DFT results

formula & space group & system & method & remark & result \\
\hline
Ga$_{5}$AlN$_{3}$As$_{3}$(10-10) surface & P31m, no. 157 & 10.7 Å thick & vdW-DF-cx & - & EA 4.3 eV \\
Ti$_{4}$Nb$_{3}$(110) surface & I4/mmm, no. 139 & 9.2 Å thick & GGA-PBEsol & - & vacuum work function 4.6 eV \\
ordered Ge$_{0.5}$Si$_{0.5}$C(100) surface & Ama2, no. 40 & 5.3 Å thick & r²SCAN & - & calculated minimum vertical band gap 0.394 eV \\
MnFe$_{3}$Co$_{2}$(010) surface & Cmmm, no. 65 & 11.9 Å thick & HSE & - & total magnetic moment per atom 2.7 μB/atom \\
Ba$_{2}$Pt$_{6}$GeAs & R-3m, no. 166 & - & MACE-MPA-0 (machine-learned potential) & - & cell volume per atom 22 Å³ per atom \\
Ag$_{2}$Cu$_{4}$Al(11-20) surface & R3m, no. 160 & 6.8 Å thick & rVV10 & - & calculated band gap E$_{g}$ 0.0 eV \\
Hf$_{2}$CuGe(010) surface & P2$_{1}$/m, no. 11 & 7.5 Å thick & SCAN+rVV10 & - & calculated band gap E$_{g}$ 0.0 eV \\
CdHg3ZnSe5 & Imm2 & - & Stillinger-Weber (force field) & - & G$_{H}$ 22.16 GPa; isotropic Young's modulus in the Voigt–Reuss–Hill (VRH) scheme 58.56 GPa; VRH Poisson's ratio 0.321; longitudinal sound speed in the polycrystalline material 3.404 km/s; v$_{t}$ (polycrystal) 1.748 km/s; θ$_{D}$^el 194.6 K \\
Ta$_{3}$NbMoS$_{10}$ & R3m, no. 160 & point defect V$_\text{S}^{0}$ (site 4 of 10), 45-atom simulation cell & rVV10 & - & density of states within about 0.4 eV of the Fermi energy 0.520 states/eV per atom \\
B$_{4}$P$_{3}$As & P3m1, no. 156 & point defect P$_\text{B}^{0}$ (site 1 of 4), 32-atom simulation cell & HSE & - & calculated HOMO-LUMO gap 0.000 eV \\
Zn4Cd6SeSTe8 & P1 & - & PBE0 & - & calculated band gap E$_{g}$ 2.3 eV \\
Hf$_{2}$MoZn$_{2}$ & Cmmm, no. 65 & - & HSE & doubtful: it includes the strain energy of another functional's geometry & heat of formation -0.1 eV per atom \\
PtAgBi$_{2}$(10-10) surface & P-3m1, no. 164 & 7.7 Å thick & HSE & - & density of states within about 0.2 eV of the Fermi energy 0.311 states/eV per atom \\
ordered GaSe$_{0.375}$S$_{0.625}$ & P1, no. 1 & point defect Cl$_\text{Se}$ (site 1 of 3), 1-in-6 replacement & r2SCAN+D3(BJ) & - & unit-cell parameter a 3.639 angstrom; lattice constant b 6.300 angstrom; c 16.21 angstrom; doped-site bond distance d$_{avg}$, averaged over the 3 nearest neighbours 2.630 angstrom; ΔV$_{atom}$/V$_{atom}$ -0.341 % \\
Fe2NiAs & I4/mmm & (100) surface, 7.0 Å film & r²SCAN & - & vacuum work function 4.4 eV \\
YRh4Ga6 & P-6m2 & Co substituting for Rh (10-fold site), 1 in 12 & r2SCAN+rVV10 & - & density of states within about 0.4 eV of the Fermi energy 0.379 states/eV per atom \\